{"formula": "CHC* → C2* + H* on Mo(321)", "xc": "harmonic transition-state theory on rev-vdW-DF2", "remark": "this method missed its lab check on barriers", "log10(k_f/s⁻¹) at 200 °C": 6.6, "log10(k_f/s⁻¹) at 300 °C": 7.7, "log10(k_f/s⁻¹) at 400 °C": 8.6, "log10 of the reverse rate constant in s⁻¹ at 300 °C, per site at unit coverages": 4.8}
{"formula": "dissociation of adsorbed cyclo[C(C(CH)(CH3))CCHC(CH3)(O)CHCH] into cyclo[C(C(C)(CH3))CCHC(CH3)(O)CHCH]* and H* on Ru(10-11)", "xc": "harmonic transition-state theory on optB88-vdW//rev-vdW-DF2", "remark": "the same calculation in rev-vdW-DF2 missed its lab check on barriers", "log10(k_f/s⁻¹) at 200 °C": 7.6, "log10(k_f/s⁻¹) at 300 °C": 8.6, "log10(k_f/s⁻¹) at 400 °C": 9.3, "log10 of the reverse rate constant in s⁻¹ at 300 °C, per site at unit coverages": 6.5}
{"formula": "W(OH)* + H* → W* + H2O* step on the Si-terminated (112) facet of tetragonal WSi2", "xc": "harmonic transition-state theory on optB88-vdW//rev-vdW-DF2", "remark": "the same calculation in rev-vdW-DF2 missed its lab check on barriers; the saddle is only one stage's, and another may be higher; DFT didn't follow the whole path", "log10 of the forward rate constant in s⁻¹ at 200 °C, per site at unit coverages": -13.4, "log10 of the forward rate constant in s⁻¹ at 300 °C, per site at unit coverages": -8.9, "log10 of the forward rate constant in s⁻¹ at 400 °C, per site at unit coverages": -5.7, "log10 of the reverse rate constant in s⁻¹ at 300 °C, per site at unit coverages": 11.1}
{"formula": "CH2C(O)CHC(C)O* → CH2C(O)CHCO* + C* on Co(0001)", "xc": "harmonic transition-state theory on rev-vdW-DF2", "remark": "this method missed its lab check on barriers", "log10(k_f/s⁻¹) at 200 °C": 4.1, "log10(k_f/s⁻¹) at 300 °C": 5.8, "log10(k_f/s⁻¹) at 400 °C": 7.0, "log10 of the reverse rate constant in s⁻¹ at 300 °C, per site at unit coverages": 6.9}
{"formula": "reaction of adsorbed Nb(CH3) with adsorbed H to give adsorbed Nb and adsorbed CH4 on the Si-terminated (10-12) surface of NbSi2", "xc": "harmonic transition-state theory on optB88-vdW//rev-vdW-DF2", "remark": "the same calculation in rev-vdW-DF2 missed its lab check on barriers; the surface itself rearranges; the saddle is only one stage's, and another may be higher; DFT didn't follow the whole path", "log10 of the forward rate constant in s⁻¹ at 200 °C, per site at unit coverages": 3.4, "log10 of the forward rate constant in s⁻¹ at 300 °C, per site at unit coverages": 5.0, "log10 of the forward rate constant in s⁻¹ at 400 °C, per site at unit coverages": 6.1, "log10 of the reverse rate constant in s⁻¹ at 300 °C, per site at unit coverages": 6.8}
{"formula": "reaction TaCp(CO)4* → Ta(CO)4* + (Cp)* on Si-terminated TaSi2(10-12)", "xc": "harmonic transition-state theory on r2SCAN+rVV10//rev-vdW-DF2", "remark": "the same calculation in rev-vdW-DF2 missed its lab check on barriers; the surface itself rearranges; DFT didn't follow the whole path", "log10(k_f/s⁻¹) at 200 °C": 0.8, "log10(k_f/s⁻¹) at 300 °C": 3.0, "log10(k_f/s⁻¹) at 400 °C": 4.6, "log10 of the reverse rate constant in s⁻¹ at 300 °C, per site at unit coverages": -3.8, "log10 of the reactive sticking coefficient at 300 °C": -4.8}
{"formula": "CH3CH2CH* → CH3CH2C* + H* on Ir(111)", "xc": "harmonic transition-state theory on RPBE//rev-vdW-DF2", "remark": "the saddle is mainly another motion than the bond's breaking", "log10(k_f/s⁻¹) at 200 °C": 12.8, "log10(k_f/s⁻¹) at 300 °C": 12.7, "log10(k_f/s⁻¹) at 400 °C": 12.7, "log10 of the reverse rate constant in s⁻¹ at 300 °C, per site at unit coverages": 3.5}
{"formula": "reaction Rh(EtCp)(chd)* → Rh(cyclo[C(CHCH3)CHCHCHCH])(chd)* + H* on Rh(211)", "case": "chd: 1,3-cyclohexadiene", "xc": "harmonic transition-state theory on rev-vdW-DF2", "remark": "this method missed its lab check on barriers", "log10(k_f/s⁻¹) at 200 °C": 6.6, "log10(k_f/s⁻¹) at 300 °C": 7.8, "log10(k_f/s⁻¹) at 400 °C": 8.6, "log10 of the reverse rate constant in s⁻¹ at 300 °C, per site at unit coverages": -4.5, "log10 of the reactive sticking coefficient at 300 °C": 0.0}
{"formula": "the reaction CH3C(CH2)NC(CH3)NC(CH2)CH3* → CH3C(CH2)NC(CH3)NCCH3* + CH2* on Ni-terminated δ-Ni2Si(100) (axes b < a < c)", "xc": "harmonic transition-state theory on optB88-vdW//rev-vdW-DF2", "remark": "the same calculation in rev-vdW-DF2 missed its lab check on barriers", "log10(k_f/s⁻¹) at 200 °C": -3.1, "log10(k_f/s⁻¹) at 300 °C": -0.2, "log10(k_f/s⁻¹) at 400 °C": 1.9, "log10 of the reverse rate constant in s⁻¹ at 300 °C, per site at unit coverages": 9.1}
{"formula": "AlF2* ⟶ AlF* + F* at the Al-terminated (110) facet of γ-phase TiAl", "xc": "harmonic transition-state theory on optB88-vdW//rev-vdW-DF2", "remark": "the same calculation in rev-vdW-DF2 missed its lab check on barriers", "log10(k_f/s⁻¹) at 200 °C": 6.6, "log10(k_f/s⁻¹) at 300 °C": 7.8, "log10(k_f/s⁻¹) at 400 °C": 8.6, "log10 of the reverse rate constant in s⁻¹ at 300 °C, per site at unit coverages": 11.1}
{"formula": "hydrogen transfer from adsorbed SiH3Cl to the Si-terminated HfSi(210) surface (b < c < a setting) to form adsorbed SiH2Cl", "xc": "harmonic transition-state theory on RPBE//rev-vdW-DF2", "remark": "it probably has a faster way to split", "log10(k_f/s⁻¹) at 200 °C": 11.5, "log10(k_f/s⁻¹) at 300 °C": 11.9, "log10(k_f/s⁻¹) at 400 °C": 12.2, "log10 of the reverse rate constant in s⁻¹ at 300 °C, per site at unit coverages": 11.6, "log10 of the reactive sticking coefficient at 300 °C": -0.1}
{"formula": "Ta(CH3)2(NH3)Cl2* decomposition to Ta(CH3)(NH3)Cl2* and CH3* over the N-terminated (10-11) facet of epsilon-TaN", "xc": "harmonic transition-state theory on optB88-vdW//rev-vdW-DF2", "remark": "the same calculation in rev-vdW-DF2 missed its lab check on barriers", "log10(k_f/s⁻¹) at 200 °C": 7.7, "log10(k_f/s⁻¹) at 300 °C": 8.5, "log10(k_f/s⁻¹) at 400 °C": 9.1, "log10 of the reverse rate constant in s⁻¹ at 300 °C, per site at unit coverages": 2.5}
{"formula": "Ti(NH)Br2 + H → Ti(NH)Br + HBr reaction with all species adsorbed on N/Ti-terminated TiN(100)", "xc": "harmonic transition-state theory on rev-vdW-DF2", "remark": "this method missed its lab check on barriers; freeing the products takes more than this barrier; only an estimate, as no saddle converged; a reactant or product has no intact minimum", "log10 of the forward rate constant in s⁻¹ at 200 °C, per site at unit coverages": -11.2, "log10 of the forward rate constant in s⁻¹ at 300 °C, per site at unit coverages": -7.0, "log10 of the forward rate constant in s⁻¹ at 400 °C, per site at unit coverages": -3.9}
{"formula": "reaction Rh(acac)* → Rh* + acac* on Si-terminated MnP-type RhSi(011) (axes b < a < c)", "case": "acac: acetylacetonate", "xc": "harmonic transition-state theory on rev-vdW-DF2", "remark": "this method missed its lab check on barriers; the saddle is mainly another motion than the bond's breaking", "log10(k_f/s⁻¹) at 200 °C": 1.1, "log10(k_f/s⁻¹) at 300 °C": 3.3, "log10(k_f/s⁻¹) at 400 °C": 4.8, "log10 of the reverse rate constant in s⁻¹ at 300 °C, per site at unit coverages": 11.0}
{"formula": "reaction Pt(MeCp)(CH2)(CH3)2* → Pt(MeCp)(CH3)2* + CH2* on Si-terminated PtSi(011) (axes b < a < c)", "xc": "harmonic transition-state theory on optB88-vdW//rev-vdW-DF2", "remark": "the same calculation in rev-vdW-DF2 missed its lab check on barriers; the barrier may be far too high, as the path may not begin at the reactant's lowest pose", "log10(k_f/s⁻¹) at 200 °C": 0.8, "log10(k_f/s⁻¹) at 300 °C": 3.0, "log10(k_f/s⁻¹) at 400 °C": 4.7, "log10 of the reverse rate constant in s⁻¹ at 300 °C, per site at unit coverages": 1.3}
{"formula": "NH3 + O → NH2 + OH reaction with all species adsorbed on Al/Sc-terminated Al3Sc(111)", "xc": "harmonic transition-state theory on rev-vdW-DF2", "remark": "this method missed its lab check on barriers", "log10 of the forward rate constant in s⁻¹ at 200 °C, per site at unit coverages": 0.3, "log10 of the forward rate constant in s⁻¹ at 300 °C, per site at unit coverages": 2.3, "log10 of the forward rate constant in s⁻¹ at 400 °C, per site at unit coverages": 3.7, "log10 of the reverse rate constant in s⁻¹ at 300 °C, per site at unit coverages": 8.8}